First-principles data

| Crystal | Symmetry | Case | Theory | Result |
|---|---|---|---|---|
| GaHf2N (10-10) | P6_3/mmc | 13.8 Å thick layer | HSE06 | calculated band gap 0.0 eV |
| Ag2H2F5 (010) | Immm | 4.8 Å thick layer | r2SCAN | surface energy 0.2 J/m2 |